Relaxed structures from a DFT study of Ru(EtCp)2 adsorbed on Ru(0001) precovered with 7.5 CO per nm²

They can include metastable forms and reference structures, such as a clean host or a free molecule. Learned potentials proposed many of the starting structures, and made any amorphous part.

A slab (C26H18O12Ru101), relaxed in rev-vdW-DF2 with the first 50 atoms held:
157
Lattice="13.5531 0 0 -6.7765 11.7373 0 0 0 27.5" pbc="T T F"
Ru 0 1.565 6
Ru 2.711 1.565 6
Ru 5.421 1.565 6
Ru 8.132 1.565 6
Ru 10.842 1.565 6
Ru -1.355 3.912 6
Ru 1.355 3.912 6
Ru 4.066 3.912 6
Ru 6.777 3.912 6
Ru 9.487 3.912 6
Ru -2.711 6.26 6
Ru 0 6.26 6
Ru 2.711 6.26 6
Ru 5.421 6.26 6
Ru 8.132 6.26 6
Ru -4.066 8.607 6
Ru -1.355 8.607 6
Ru 1.355 8.607 6
Ru 4.066 8.607 6
Ru 6.776 8.607 6
Ru -5.421 10.955 6
Ru -2.711 10.955 6
Ru 0 10.955 6
Ru 2.711 10.955 6
Ru 5.421 10.955 6
Ru 1.355 0.782 8.138
Ru 4.066 0.782 8.138
Ru 6.777 0.782 8.138
Ru 9.487 0.782 8.138
Ru 12.198 0.782 8.138
Ru 0 3.13 8.138
Ru 2.711 3.13 8.138
Ru 5.421 3.13 8.138
Ru 8.132 3.13 8.138
Ru 10.843 3.13 8.138
Ru -1.355 5.477 8.138
Ru 1.355 5.477 8.138
Ru 4.066 5.477 8.138
Ru 6.777 5.477 8.138
Ru 9.487 5.477 8.138
Ru -2.711 7.825 8.138
Ru 0 7.825 8.138
Ru 2.711 7.825 8.138
Ru 5.421 7.825 8.138
Ru 8.132 7.825 8.138
Ru -4.066 10.172 8.138
Ru -1.355 10.172 8.138
Ru 1.355 10.172 8.138
Ru 4.066 10.172 8.138
Ru 6.777 10.172 8.138
Ru 1.358 3.911 10.24
Ru 4.056 3.907 10.236
Ru 9.501 3.909 10.236
Ru -2.709 6.278 10.244
Ru 2.701 6.274 10.248
Ru 4.058 8.611 10.242
Ru -0.003 1.579 10.26
Ru 2.713 1.57 10.255
Ru 5.417 1.563 10.258
Ru 8.138 1.577 10.261
Ru 10.844 1.563 10.291
Ru -1.354 3.902 10.256
Ru 6.782 3.925 10.283
Ru 8.117 6.248 10.262
Ru 0.004 6.253 10.258
Ru 5.453 6.266 10.254
Ru -4.044 8.612 10.273
Ru -1.362 8.607 10.257
Ru 1.363 8.609 10.295
Ru 6.774 8.611 10.256
Ru -5.424 10.941 10.259
Ru -0.004 10.94 10.252
Ru -2.713 10.959 10.256
Ru 2.725 10.963 10.277
Ru 5.429 10.954 10.268
Ru 6.811 0.751 12.314
Ru 12.203 0.786 12.323
Ru 10.864 3.122 12.318
Ru 4.075 10.18 12.32
Ru 6.767 10.194 12.321
Ru 1.301 0.751 12.425
Ru 4.077 0.811 12.436
Ru 9.492 0.805 12.354
Ru -0.025 3.113 12.366
Ru 2.748 3.117 12.439
Ru 5.413 3.124 12.404
Ru 8.149 3.142 12.356
Ru -1.368 5.446 12.406
Ru 1.373 5.494 12.442
Ru 4.093 5.5 12.368
Ru 6.773 5.474 12.399
Ru 9.494 5.47 12.428
Ru -2.72 7.789 12.37
Ru 0.035 7.803 12.426
Ru 2.715 7.814 12.368
Ru 5.408 7.861 12.446
Ru 8.161 7.861 12.431
Ru -4.093 10.186 12.359
Ru -1.366 10.164 12.441
Ru 1.381 10.195 12.354
C 6.752 3.738 13.82
C -1.287 8.588 13.818
C 1.465 3.934 13.852
C 1.32 7.126 13.908
C -2.596 11.076 13.867
C 3.958 2.259 13.956
C 7.905 0.183 14.269
C 1.199 0.624 14.314
H 6.862 0.653 14.318
C -1.274 5.399 14.304
C 9.372 5.358 14.313
C 4.143 5.505 14.277
C 8.393 8.236 14.275
C 5.349 8.288 14.279
C 9.103 0.96 14.686
H 9.142 2.048 14.739
C 1.363 10.528 14.741
H 0.605 9.754 14.838
H 12.077 0.16 15.023
O 1.263 3.812 15.019
O 6.848 3.767 15.012
O -1.463 8.452 14.994
O -2.796 10.977 15.037
O 4.037 2.302 15.137
O 1.494 7.207 15.082
H 11.384 2.546 15.246
C 10.01 0.071 15.387
O 4.159 5.494 15.429
O 8.53 8.449 15.406
O 5.316 8.534 15.416
C 2.642 10.505 15.413
O 1.153 0.551 15.467
O 9.308 5.288 15.466
O -1.208 5.381 15.456
C 11.383 0.449 15.843
H 3.087 9.617 15.855
C 11.561 1.934 16.148
Ru 8.071 0.161 16.457
H -0.966 2.144 16.478
H 4.896 11.559 16.701
H 10.864 2.274 16.928
H 5.301 0.983 16.952
H -1.616 9.998 17.064
H 0.531 8.606 17.169
C 6.23 0.776 17.483
H 7.258 2.774 17.468
C 7.267 1.724 17.754
H -0.85 7.813 17.936
C -0.175 8.677 18.008
C -0.974 9.978 17.958
C -0.148 11.227 17.989
C 8.328 1.032 18.426
C 1.16 11.395 18.565
H 9.26 1.47 18.774
H -1.663 10.022 18.823
H 0.393 8.581 18.945
H 1.754 10.608 19.023

A slab (C26H18O12Ru101), relaxed in rev-vdW-DF2 with the first 50 atoms held:
157
Lattice="13.5531 0 0 -6.7765 11.7373 0 0 0 27.5" pbc="T T F"
Ru 0 1.565 6
Ru 2.711 1.565 6
Ru 5.421 1.565 6
Ru 8.132 1.565 6
Ru 10.842 1.565 6
Ru -1.355 3.912 6
Ru 1.355 3.912 6
Ru 4.066 3.912 6
Ru 6.777 3.912 6
Ru 9.487 3.912 6
Ru -2.711 6.26 6
Ru 0 6.26 6
Ru 2.711 6.26 6
Ru 5.421 6.26 6
Ru 8.132 6.26 6
Ru -4.066 8.607 6
Ru -1.355 8.607 6
Ru 1.355 8.607 6
Ru 4.066 8.607 6
Ru 6.776 8.607 6
Ru -5.421 10.955 6
Ru -2.711 10.955 6
Ru 0 10.955 6
Ru 2.711 10.955 6
Ru 5.421 10.955 6
Ru 1.355 0.782 8.138
Ru 4.066 0.782 8.138
Ru 6.777 0.782 8.138
Ru 9.487 0.782 8.138
Ru 12.198 0.782 8.138
Ru 0 3.13 8.138
Ru 2.711 3.13 8.138
Ru 5.421 3.13 8.138
Ru 8.132 3.13 8.138
Ru 10.843 3.13 8.138
Ru -1.355 5.477 8.138
Ru 1.355 5.477 8.138
Ru 4.066 5.477 8.138
Ru 6.777 5.477 8.138
Ru 9.487 5.477 8.138
Ru -2.711 7.825 8.138
Ru 0 7.825 8.138
Ru 2.711 7.825 8.138
Ru 5.421 7.825 8.138
Ru 8.132 7.825 8.138
Ru -4.066 10.172 8.138
Ru -1.355 10.172 8.138
Ru 1.355 10.172 8.138
Ru 4.066 10.172 8.138
Ru 6.777 10.172 8.138
Ru 2.713 1.566 10.242
Ru 4.072 3.919 10.25
Ru 9.497 3.913 10.238
Ru -2.711 6.273 10.244
Ru 0.008 6.266 10.242
Ru 2.71 6.255 10.246
Ru 8.12 6.253 10.25
Ru -5.419 10.942 10.236
Ru -0.003 1.578 10.258
Ru 5.412 1.559 10.252
Ru 8.135 1.579 10.261
Ru 10.843 1.565 10.284
Ru -1.357 3.907 10.259
Ru 1.349 3.917 10.253
Ru 6.788 3.922 10.26
Ru 5.439 6.255 10.263
Ru -4.035 8.621 10.267
Ru -1.354 8.596 10.285
Ru 1.347 8.625 10.268
Ru 4.063 8.618 10.264
Ru 6.775 8.61 10.264
Ru 0 10.945 10.26
Ru -2.716 10.964 10.264
Ru 2.717 10.958 10.262
Ru 5.421 10.953 10.281
Ru 6.806 0.758 12.313
Ru 9.491 0.817 12.347
Ru 12.192 0.805 12.324
Ru 8.143 3.148 12.342
Ru 10.87 3.124 12.315
Ru 4.045 5.507 12.34
Ru 1.305 0.754 12.411
Ru 4.067 0.808 12.41
Ru -0.019 3.119 12.367
Ru 2.748 3.122 12.435
Ru 5.399 3.094 12.417
Ru -1.343 5.465 12.416
Ru 1.367 5.474 12.371
Ru 9.491 5.468 12.432
Ru -2.721 7.795 12.384
Ru 0.019 7.816 12.372
Ru 2.668 7.797 12.426
Ru 5.405 7.854 12.446
Ru 8.182 7.855 12.417
Ru -4.102 10.182 12.362
Ru -1.367 10.174 12.443
Ru 1.374 10.194 12.359
Ru 4.084 10.188 12.374
Ru 6.761 10.188 12.376
Ru 6.77 5.475 12.477
C 6.719 3.759 13.831
C 1.518 3.931 13.84
C -1.298 8.608 13.794
C -2.623 11.072 13.848
C 5.447 6.374 13.862
C 5.473 9.309 13.883
C 4.051 2.458 13.952
C 7.86 0.271 14.291
C 1.207 0.655 14.303
H 6.805 0.709 14.329
C 9.422 5.314 14.314
C -1.182 5.493 14.306
C 2.346 7.563 14.274
C 8.381 8.151 14.283
C 9.039 1.097 14.653
H 9.034 2.187 14.693
C 1.369 10.643 14.797
H 12.033 0.445 14.916
H 0.635 9.844 14.905
O 6.898 3.665 15.01
O 1.325 3.931 15.014
O 5.226 6.215 15.021
O -1.3 8.477 14.986
O -2.815 10.998 15.023
O 4.074 2.398 15.135
H 11.243 2.794 15.144
O 5.492 9.469 15.063
C 9.99 0.262 15.363
O 2.171 7.449 15.416
O 8.485 8.319 15.423
C 2.66 10.681 15.445
O 1.154 0.614 15.457
O 9.389 5.205 15.466
O -1.098 5.51 15.458
C 11.358 0.707 15.764
H 3.152 9.827 15.903
C 11.482 2.2 16.046
H -1.043 2.46 16.333
Ru 8.073 0.321 16.474
H 11.72 0.099 16.607
H 10.8 2.524 16.847
H 5.331 1.198 17.007
H -1.598 10.189 17.074
H 0.539 8.779 17.252
C 6.26 0.969 17.528
H 7.326 2.946 17.508
C 7.318 1.896 17.79
H -0.877 8.005 17.977
C -0.977 10.171 17.983
C -0.134 11.409 18.02
C -0.196 8.861 18.066
C 8.375 1.18 18.443
C 1.184 11.55 18.58
H 9.321 1.599 18.779
H -1.686 10.232 18.83
H 0.341 8.766 19.022
H 1.771 10.75 19.025

A slab (C26H18O12Ru101), relaxed in rev-vdW-DF2 with the first 50 atoms held:
157
Lattice="13.5531 0 0 -6.7765 11.7373 0 0 0 27.5" pbc="T T F"
Ru 0 1.565 6
Ru 2.711 1.565 6
Ru 5.421 1.565 6
Ru 8.132 1.565 6
Ru 10.842 1.565 6
Ru -1.355 3.912 6
Ru 1.355 3.912 6
Ru 4.066 3.912 6
Ru 6.777 3.912 6
Ru 9.487 3.912 6
Ru -2.711 6.26 6
Ru 0 6.26 6
Ru 2.711 6.26 6
Ru 5.421 6.26 6
Ru 8.132 6.26 6
Ru -4.066 8.607 6
Ru -1.355 8.607 6
Ru 1.355 8.607 6
Ru 4.066 8.607 6
Ru 6.776 8.607 6
Ru -5.421 10.955 6
Ru -2.711 10.955 6
Ru 0 10.955 6
Ru 2.711 10.955 6
Ru 5.421 10.955 6
Ru 1.355 0.782 8.138
Ru 4.066 0.782 8.138
Ru 6.777 0.782 8.138
Ru 9.487 0.782 8.138
Ru 12.198 0.782 8.138
Ru 0 3.13 8.138
Ru 2.711 3.13 8.138
Ru 5.421 3.13 8.138
Ru 8.132 3.13 8.138
Ru 10.843 3.13 8.138
Ru -1.355 5.477 8.138
Ru 1.355 5.477 8.138
Ru 4.066 5.477 8.138
Ru 6.777 5.477 8.138
Ru 9.487 5.477 8.138
Ru -2.711 7.825 8.138
Ru 0 7.825 8.138
Ru 2.711 7.825 8.138
Ru 5.421 7.825 8.138
Ru 8.132 7.825 8.138
Ru -4.066 10.172 8.138
Ru -1.355 10.172 8.138
Ru 1.355 10.172 8.138
Ru 4.066 10.172 8.138
Ru 6.777 10.172 8.138
Ru 2.712 1.565 10.245
Ru 1.357 3.904 10.243
Ru 4.055 3.905 10.242
Ru 9.496 3.907 10.238
Ru 5.441 6.255 10.248
Ru -1.356 8.615 10.234
Ru 4.054 8.615 10.241
Ru -2.708 10.955 10.222
Ru -0.01 1.576 10.256
Ru 5.417 1.567 10.271
Ru 8.133 1.575 10.265
Ru 10.841 1.564 10.288
Ru -1.353 3.91 10.269
Ru 6.783 3.92 10.26
Ru -2.713 6.26 10.251
Ru -0.008 6.263 10.258
Ru 2.709 6.273 10.25
Ru 8.12 6.258 10.259
Ru -4.071 8.603 10.277
Ru 1.362 8.598 10.302
Ru 6.789 8.611 10.274
Ru -5.422 10.948 10.261
Ru -0.007 10.95 10.266
Ru 5.419 10.949 10.266
Ru 2.721 10.956 10.279
Ru 6.814 0.755 12.32
Ru 12.197 0.794 12.322
Ru 10.843 3.113 12.321
Ru -1.339 10.153 12.343
Ru 4.084 10.175 12.323
Ru 6.756 10.184 12.345
Ru 1.297 0.782 12.409
Ru 4.062 0.808 12.432
Ru 9.495 0.793 12.356
Ru -0.017 3.107 12.371
Ru 2.722 3.119 12.407
Ru 5.392 3.114 12.447
Ru 8.162 3.141 12.354
Ru -1.38 5.435 12.426
Ru 1.363 5.501 12.444
Ru 4.085 5.493 12.373
Ru 6.769 5.481 12.389
Ru 9.47 5.488 12.422
Ru -2.653 7.816 12.413
Ru 0.023 7.829 12.371
Ru 2.712 7.821 12.366
Ru 5.417 7.847 12.447
Ru 8.108 7.835 12.388
Ru 1.348 10.177 12.356
Ru -4.076 10.163 12.462
C 6.758 3.751 13.822
C 1.438 3.975 13.845
C -2.714 11.021 13.832
C 1.276 7.027 13.874
C -5.083 9.28 13.949
C 4.254 2.196 13.966
C 7.864 0.122 14.281
C 1.246 0.725 14.306
H 6.853 0.652 14.337
C -1.423 5.077 14.288
C 4.122 5.46 14.282
C 9.186 5.719 14.284
C -2.231 7.918 14.258
C 5.381 8.186 14.301
C 9.111 0.811 14.709
C 1.226 10.449 14.735
H 9.225 1.894 14.766
H 0.415 9.725 14.807
O 1.324 3.817 15.019
O 6.921 3.781 15.007
O -2.456 10.92 14.997
O 4.191 2.242 15.149
O 1.333 7.186 15.055
O -5.263 9.184 15.113
H 5.273 11.523 15.116
H 11.53 2.214 15.293
O -1.446 4.888 15.429
O 4.131 5.43 15.434
O 9.048 5.849 15.425
O -2.019 7.983 15.396
O 5.344 8.389 15.444
C 2.501 10.329 15.406
C 3.18 11.59 15.397
O 1.242 0.672 15.46
H 2.887 9.406 15.834
C 11.34 0.129 15.899
C 11.606 1.6 16.207
Ru 8.032 0.061 16.472
H -0.934 1.742 16.603
H 4.765 11.228 16.774
H 10.886 1.997 16.938
H 5.281 0.9 17.016
H 0.463 8.521 17.203
H -1.666 9.932 17.204
C 6.219 0.7 17.533
H 7.254 2.693 17.459
C 7.266 1.648 17.762
C -0.15 11.158 18.05
H -0.867 7.747 18.078
C -0.186 8.609 18.086
C -0.983 9.912 18.065
C 8.341 0.963 18.42
C 1.171 11.33 18.591
H 9.283 1.402 18.739
H 0.444 8.528 18.984
H -1.628 9.964 18.962
H 1.775 10.55 19.047

A slab (C26H18O12Ru101), relaxed in rev-vdW-DF2 with the first 50 atoms held:
157
Lattice="13.5531 0 0 -6.7765 11.7373 0 0 0 27.5" pbc="T T F"
Ru 0 1.565 6
Ru 2.711 1.565 6
Ru 5.421 1.565 6
Ru 8.132 1.565 6
Ru 10.842 1.565 6
Ru -1.355 3.912 6
Ru 1.355 3.912 6
Ru 4.066 3.912 6
Ru 6.777 3.912 6
Ru 9.487 3.912 6
Ru -2.711 6.26 6
Ru 0 6.26 6
Ru 2.711 6.26 6
Ru 5.421 6.26 6
Ru 8.132 6.26 6
Ru -4.066 8.607 6
Ru -1.355 8.607 6
Ru 1.355 8.607 6
Ru 4.066 8.607 6
Ru 6.776 8.607 6
Ru -5.421 10.955 6
Ru -2.711 10.955 6
Ru 0 10.955 6
Ru 2.711 10.955 6
Ru 5.421 10.955 6
Ru 1.355 0.782 8.138
Ru 4.066 0.782 8.138
Ru 6.777 0.782 8.138
Ru 9.487 0.782 8.138
Ru 12.198 0.782 8.138
Ru 0 3.13 8.138
Ru 2.711 3.13 8.138
Ru 5.421 3.13 8.138
Ru 8.132 3.13 8.138
Ru 10.843 3.13 8.138
Ru -1.355 5.477 8.138
Ru 1.355 5.477 8.138
Ru 4.066 5.477 8.138
Ru 6.777 5.477 8.138
Ru 9.487 5.477 8.138
Ru -2.711 7.825 8.138
Ru 0 7.825 8.138
Ru 2.711 7.825 8.138
Ru 5.421 7.825 8.138
Ru 8.132 7.825 8.138
Ru -4.066 10.172 8.138
Ru -1.355 10.172 8.138
Ru 1.355 10.172 8.138
Ru 4.066 10.172 8.138
Ru 6.777 10.172 8.138
Ru 2.714 1.569 10.246
Ru 1.35 3.908 10.235
Ru 4.059 3.915 10.239
Ru 9.495 3.912 10.234
Ru -2.711 6.275 10.244
Ru -5.419 10.941 10.238
Ru -0.001 1.579 10.26
Ru 5.413 1.557 10.252
Ru 8.135 1.579 10.262
Ru 10.841 1.563 10.287
Ru -1.351 3.903 10.259
Ru 6.788 3.921 10.263
Ru 8.117 6.249 10.253
Ru 0.003 6.258 10.253
Ru 2.709 6.269 10.26
Ru 5.447 6.251 10.267
Ru -4.038 8.62 10.266
Ru -1.359 8.604 10.263
Ru 1.355 8.614 10.28
Ru 4.066 8.619 10.259
Ru 6.777 8.614 10.258
Ru -0.004 10.94 10.252
Ru -2.714 10.962 10.269
Ru 2.722 10.965 10.262
Ru 5.424 10.954 10.276
Ru 6.806 0.749 12.312
Ru 9.489 0.811 12.349
Ru 12.199 0.813 12.322
Ru 8.143 3.146 12.348
Ru 10.862 3.123 12.314
Ru 4.059 5.498 12.335
Ru 2.694 7.82 12.349
Ru 1.305 0.756 12.412
Ru 4.066 0.806 12.407
Ru -0.02 3.114 12.361
Ru 2.75 3.127 12.435
Ru 5.4 3.097 12.426
Ru -1.369 5.447 12.404
Ru 9.486 5.464 12.437
Ru -2.725 7.789 12.373
Ru 0.044 7.811 12.425
Ru 8.184 7.853 12.413
Ru -4.098 10.181 12.363
Ru -1.365 10.162 12.442
Ru 1.382 10.194 12.357
Ru 4.076 10.168 12.368
Ru 6.754 10.191 12.375
Ru 1.383 5.498 12.464
Ru 6.763 5.473 12.466
Ru 5.404 7.85 12.454
C -1.281 8.58 13.817
C -2.629 11.058 13.842
C 6.721 3.656 13.853
C 1.523 3.993 13.883
C 5.392 6.38 13.862
C 1.36 7.018 13.918
C 5.49 9.281 13.89
C 4.062 2.456 13.954
C 7.874 0.181 14.278
H 6.819 0.617 14.329
C 1.21 0.659 14.304
C 9.358 5.313 14.316
C -1.275 5.41 14.301
C 8.391 8.166 14.277
C 9.052 0.998 14.664
H 9.048 2.086 14.724
C 1.385 10.537 14.75
H 12.048 0.367 14.926
H 0.657 9.735 14.861
O 6.896 3.609 15.032
O 1.314 3.833 15.041
O 5.21 6.198 15.023
O -1.446 8.458 14.997
O -2.818 10.998 15.018
O 4.075 2.386 15.136
O 1.529 7.169 15.085
O 5.531 9.45 15.067
H 11.224 2.698 15.214
C 10.003 0.146 15.354
O 8.505 8.343 15.414
C 2.676 10.561 15.401
O 1.159 0.611 15.458
O 9.297 5.214 15.468
O -1.207 5.397 15.453
C 11.364 0.597 15.776
H 3.162 9.689 15.835
C 11.469 2.083 16.099
H -1.059 2.345 16.393
Ru 8.086 0.175 16.463
H 4.951 11.708 16.605
H 10.783 2.376 16.908
H 5.364 1.105 17.024
H -1.637 10.092 17.024
H 0.459 8.617 17.18
C 6.288 0.836 17.535
H 7.406 2.785 17.573
C 7.371 1.728 17.823
H -0.978 7.874 17.892
C -1.018 10.041 17.932
C -0.273 8.709 17.995
C -0.141 11.254 17.992
C 8.409 0.966 18.455
C 1.181 11.343 18.553
H 9.365 1.348 18.802
H -1.725 10.11 18.78
H 0.259 8.584 18.95
H 1.745 10.515 18.975

A slab (C26H18O12Ru101, net moment 0.4 μB), relaxed in rev-vdW-DF2 with the first 50 atoms held:
157
Lattice="13.5531 0 0 -6.7765 11.7373 0 0 0 27.5" pbc="T T F"
Ru 0 1.565 6
Ru 2.711 1.565 6
Ru 5.421 1.565 6
Ru 8.132 1.565 6
Ru 10.842 1.565 6
Ru -1.355 3.912 6
Ru 1.355 3.912 6
Ru 4.066 3.912 6
Ru 6.777 3.912 6
Ru 9.487 3.912 6
Ru -2.711 6.26 6
Ru 0 6.26 6
Ru 2.711 6.26 6
Ru 5.421 6.26 6
Ru 8.132 6.26 6
Ru -4.066 8.607 6
Ru -1.355 8.607 6
Ru 1.355 8.607 6
Ru 4.066 8.607 6
Ru 6.776 8.607 6
Ru -5.421 10.955 6
Ru -2.711 10.955 6
Ru 0 10.955 6
Ru 2.711 10.955 6
Ru 5.421 10.955 6
Ru 1.355 0.782 8.138
Ru 4.066 0.782 8.138
Ru 6.777 0.782 8.138
Ru 9.487 0.782 8.138
Ru 12.198 0.782 8.138
Ru 0 3.13 8.138
Ru 2.711 3.13 8.138
Ru 5.421 3.13 8.138
Ru 8.132 3.13 8.138
Ru 10.843 3.13 8.138
Ru -1.355 5.477 8.138
Ru 1.355 5.477 8.138
Ru 4.066 5.477 8.138
Ru 6.777 5.477 8.138
Ru 9.487 5.477 8.138
Ru -2.711 7.825 8.138
Ru 0 7.825 8.138
Ru 2.711 7.825 8.138
Ru 5.421 7.825 8.138
Ru 8.132 7.825 8.138
Ru -4.066 10.172 8.138
Ru -1.355 10.172 8.138
Ru 1.355 10.172 8.138
Ru 4.066 10.172 8.138
Ru 6.777 10.172 8.138
Ru 0.011 1.555 10.272
Ru 2.698 1.566 10.255
Ru 5.438 1.574 10.267
Ru 8.144 1.558 10.265
Ru 10.841 1.579 10.273
Ru -1.37 3.906 10.265
Ru 1.387 3.923 10.264
Ru 4.068 3.894 10.264
Ru 6.767 3.929 10.255
Ru 9.498 3.901 10.254
Ru 0.01 6.242 10.265
Ru -2.691 6.262 10.257
Ru 2.7 6.271 10.269
Ru 5.441 6.264 10.271
Ru 8.122 6.253 10.257
Ru -4.066 8.592 10.252
Ru -1.352 8.623 10.256
Ru 1.379 8.605 10.25
Ru 4.064 8.583 10.255
Ru 6.79 8.608 10.264
Ru -0.01 10.95 10.266
Ru 5.426 10.95 10.262
Ru -5.415 10.967 10.267
Ru -2.696 10.956 10.256
Ru 2.715 10.969 10.253
Ru 6.8 0.785 12.315
Ru 2.723 3.125 12.327
Ru 5.422 3.142 12.317
Ru -1.352 5.47 12.312
Ru 1.379 5.473 12.323
Ru 6.794 5.463 12.318
Ru -2.707 7.818 12.305
Ru 2.724 7.813 12.327
Ru -1.349 10.155 12.321
Ru 1.376 0.785 12.371
Ru 4.103 0.803 12.431
Ru 9.479 0.778 12.383
Ru 12.242 0.766 12.447
Ru 8.104 3.127 12.434
Ru 10.852 3.142 12.388
Ru 0.039 3.169 12.436
Ru 4.088 5.484 12.444
Ru 9.52 5.49 12.439
Ru -0.001 7.801 12.434
Ru 5.413 7.814 12.375
Ru 8.171 7.802 12.378
Ru 4.041 10.136 12.401
Ru -4.011 10.151 12.421
Ru 1.342 10.192 12.436
Ru 6.793 10.187 12.449
C 10.911 1.534 13.812
C 6.82 8.627 13.806
C 6.678 11.688 13.929
C 4.658 0.836 14.243
C 7.846 3.023 14.31
C -0.012 3.417 14.309
C 9.702 5.643 14.316
C 4.315 5.689 14.304
C -0.265 7.543 14.285
C -3.872 10.008 14.304
C 3.971 9.954 14.296
C 0.985 10.457 14.278
O 10.738 1.631 14.99
O 6.816 8.427 14.983
O 0.078 0.039 15.1
O 5.013 0.805 15.347
O 4.484 5.832 15.444
O -0.446 7.404 15.423
O 3.951 9.858 15.446
O 0.779 10.595 15.411
O 7.687 2.965 15.455
O -0.079 3.562 15.458
O 9.813 5.73 15.466
O -3.791 9.922 15.455
H 2.645 3.789 15.798
H 1.49 1.41 16.391
C 3.001 3.073 16.535
C 2.387 1.815 16.851
H 1.663 7.679 17.113
H 0.246 5.632 17.272
H 2.716 6.249 17.258
C 4.146 3.231 17.382
H 4.824 4.081 17.388
H -5.616 10.945 17.36
C 1.963 6.858 17.778
C 3.153 1.182 17.889
H -3.175 10.855 17.926
C 4.232 2.071 18.216
C 0.751 6.015 18.171
C -5.273 11.041 18.399
C -3.836 11.553 18.471
Ru 2.335 3.107 18.619
H -0.577 3.403 18.572
H 0.008 6.657 18.68
H 2.446 7.31 18.657
H -5.351 10.048 18.863
H -5.962 11.721 18.921
H 4.996 1.883 18.968
C 1.059 4.86 19.077
C 0.288 3.651 19.185
H -3.48 11.555 19.515
C 2.119 4.768 20.043
C 0.856 2.832 20.215
H 2.891 5.514 20.211
H 0.492 1.859 20.535
C 1.995 3.523 20.744
H 2.648 3.167 21.537
